Calculated properties

| compound | space group | system | functional | remark | VBM depth below vacuum [eV] | experiment |
|---|---|---|---|---|---|---|
| MgZnO2 | P3m1 | (11-20) surface, 9.9 Å film | PBE+D3(BJ) | - | 5.74 | - |
| SnTiO4(100) slab | I-4m2 | 7.8 Å thick film | PBE | - | 7.10 | - |
| In3PAsSb(010) slab | Imm2 | 4.4 Å thick film | r2SCAN | - | 4.97 | - |
| barium metatantalate(100) slab | Pbam | 12.2 Å thick film | PBEsol | - | 5.87 | - |
| alpha-GeTe | R3m | (11-20) surface, 8.4 Å film | PBEsol | - | 4.80 | - |
| ZnCdSSe(010) slab | Pmc21 | 21.1 Å thick film | PBEsol | - | 5.63 | - |
| ZrO2 | - | (101) film, about 15 Å thick, with Se for the outermost O | r2SCAN+D3(BJ) | - | 6.26 | - |
| boron monoarsenide | P63/mmc | two-dimensional (2D) nanosheet, layer count 2 | rev-vdW-DF2 | doubtful: the k-points may have missed a band edge, or a crossing of bands | 5.17 | - |
| ZrHfSe4(100) slab | I-4m2 | 7.9 Å thick film | HSE06 | - | 5.88 | - |
| NiMnCl2Br2 | C2/m | two-dimensional (2D) nanosheet, layer count 2 | LDA | - | 5.90 | - |
| AuBr | P42/ncm | sheet, 1 layer | HSE06 | - | 6.08 | - |
| B1 lead monosulfide(001) slab | - | 8.9 Å thick film | PW91 | - | 4.38 | PbS (Fm-3m): ionisation energy 5 eV (photoemission threshold) |
| monoclinic aluminum orthoniobate(100) slab | - | 17.4 Å thick film | PBE | - | 7.73 | - |
| Sn2SSe3 | Cm | two-dimensional (2D) nanosheet, layer count 3 | PBEsol+D3 | doubtful | 6.04 | - |
| BaNCSCl(010) slab | P21/m | 6.9 Å thick film | PBEsol | - | 5.42 | - |
| anatase titanium(IV) oxide(110) slab | - | 4.0 Å thick film | PBE | - | 5.98 | TiO2 (anatase, I41/amd): ionisation energy 7.3 eV (valence band maximum relative to vacuum) |
| GaInPAs(100) slab | Pmn21 | 6.2 Å thick film | HSE06@PBE | - | 5.55 | - |
| rock-salt CsCl | Fm-3m | (001) surface, 7.1 Å film | PBE | - | 5.76 | CsCl (Pm-3m): ionisation energy 7.71 eV (photoelectric threshold) |
| RbAgHfTe3 | P21/m | (010) surface, 8.3 Å film | HSE06@PBE | - | 5.02 | - |
| ilmenite CdTiO3 | R-3 | (10-11) surface, 4.3 Å film | PBEsol | - | 5.93 | - |
| zirconium titanate(100) slab | I-4m2 | 5.8 Å thick film | HSE03 | - | 7.50 | - |
| dicopper sulfate | Fddd | two-dimensional (2D) nanosheet, 1-layer slab | PBE0+D3(BJ)-ATM | - | 6.63 | - |
| rutile hafnium(IV) oxide(100) slab | P42/mnm | 12.1 Å thick film | HSE06@PBE | - | 8.98 | - |
| Sn3Se2S4 | - | substitutional Zr on the Sn site (site 1 of 2) in a sheet, on 1 of 12 sublattice sites | PBE | - | 6.52 | - |